Compound, Symmetry, System, Method, Remark, Result
interstitial H at the coincidence interface of Al3Sc(111) with two sheets of graphene, -, "one solute in every 0.87 nm², 3:16 surface cells coincident, 30° twist, graphene lattice strained by 1.8% and 1.8%", r²SCAN+rVV10, "the same calculation in r2SCAN missed its lab check; an idealized interface, with no sites tried inside the graphene", Rice-Wang change in the work of separation per solute atom (negative if embrittling) (solute on the Al3Sc fracture surface) 0.02 eV; change in the work of separation per area (solute on the Al3Sc fracture surface) 0.00 J/m²
pristine TiN (100) facet, -, "N atom (in C6H18HfN3; bonded to 2 C and Hf) of the adsorbed product of the step Hf(NMe2)4 → Hf(NMe2)3* + NMe2*, adsorption density 0.86 nm⁻²", PBEsol ΔSCF on r²SCAN+rVV10 geometries, "its lab check passed, but had no case like this; the program warned about the relaxation's electronic state; the product may have lower forms; the hole is probably overscreened in this small cell", "core-level N 1s binding energy (from the Fermi level, calibrated to one measured line) 399.20 eV; core-level N 1s binding-energy shift (relative to the substrate's own line) 1.76 eV"
the aqueous cleavage of the Si-C bond of Si(CH2SiH3)(OH)2-CH2SiH3 (a cluster model of SiC or SiCO) by water (helped by H2PO4⁻), -, "3 further explicit waters, etchant at 1 mol/L, dissociative path", ωB97M-V/SMD//B3LYP-D4, this method missed its lab check; the change with temperature is unreliable, "Gibbs energy barrier at 80 °C (largest rise from the reactants or any minimum reached first) 168.1 kJ/mol; log10 of the Eyring rate per bond in s⁻¹ (80 °C, 1 mol/L of etchant) -12.0; Gibbs energy barrier at 160 °C (largest rise from the reactants or any minimum reached first) 184.6 kJ/mol; log10 of the Eyring rate per bond in s⁻¹ (160 °C, 1 mol/L of etchant) -9.3"
ScBr₃* → ScBr₂* + Br* on Al/Sc-terminated Al₃Sc(111), -, -, rev-vdW-DF2, this method missed its lab check, activation barrier from the adsorbed reactant 0.79 eV; energy of the transition state relative to the gas-phase reactant -2.42 eV
wurtzite zinc(II) oxide, -, "Cu–vacancy complex (Cu_Zn–V_Zn), Q = -2, S = 1/2, point group ~Cs", PBEsol on HSE06 geometries, -, net spin on all the Cu atoms 0.55 electrons; net spin on all the O atoms 0.41 electrons; net spin on all the Zn atoms 0.04 electrons
m-phase HfO₂ (P21/c) with a tin content of 6.25% of all cations, -, "epitaxially strained to the (001) plane of the polar phase at -2% biaxial strain, in its own lowest-energy orientation, single Hf₃₀Sn₂O₆₄ SQS", r²SCAN+rVV10, -, effective coordination number of Sn 6.4; mean bond length of Sn 2.090 Å; effective coordination number of Hf 6.7; mean bond length of Hf 2.108 Å; effective coordination number of O 3.4; mean bond length of O 2.107 Å
"RuAl(110), terrace coverage 9.0 F/nm²", -, "etch step *AlF + *F → AlF2(g) (the Al is an adatom, and takes F from the terrace), 1.00 nm^2 surface supercell", rev-vdW-DF2//r²SCAN+rVV10, not checked against measurements; its electronic state is in doubt; r2SCAN+rVV10's magnetism here may be an artefact; the open-shell product is less sure, reaction energy (to the separated products) 2.37 eV; desorption energy of the gaseous product 2.63 eV
β-trisilicon tetranitride, -, "Au dopant on a Si site (Au_Si), charge -1, atom: Au with 4 N at 1.97 to 2.22 Å, part of the defect", r²SCAN, the ground state's spin is unsure, Bader charge of Au (ground state) 0.77 e
near-interface H_i at the Al₀.₂₅Ga₀.₇₅N(0001)/Al₂O₃ interface, -, "a-Al₂O₃ on Ga-face Al₀.₂₅Ga₀.₇₅N(0001), interface 1, 1.2 Å into the a-Al₂O₃, 1 O neighbours for q = +1, 1 Al for q = -1", HISS, "one site in one model; a metastable level in HSE06; the H stays a proton, with its electrons on the stack's own atoms; its depth differs with its charge; the same calculation in HSE06 missed its lab check", transition level above valence band of Al0.25Ga0.75N (0/-1) 3.31 eV
TiSi₂ (titanium disilicide), "Fddd, no. 70", "Ti randomly substituted for Si, 11.9 defects per 100 lattice sites, i.e. 18% of the Si sublattice", PBEsol, "a cell changed shape, which a film might not allow", typical distance from Ti to the nearest Ti 2.69 Å; typical distance from Ti to the nearest Si 2.55 Å; typical distance from Si to the nearest Si 2.54 Å
B₂CoW₂, "Immm, no. 71", "structure optimized with r2SCAN, axes chosen so that c > b > a", r²SCAN, -, ballistic conductance per area (across the (111) plane) 0.730 ×10¹⁵ S/m²
gas-phase reaction Sn(iPr)4 → SnH(iPr)3 + propene, -, -, transition-state theory on ωB97M-V//PBE0-D3(BJ), not checked against measurements, log10 of the high-pressure rate constant in s⁻¹ (200 °C) -21.6; log10 of the high-pressure rate constant in s⁻¹ (300 °C) -15.5; log10 of the high-pressure rate constant in s⁻¹ (400 °C) -11.1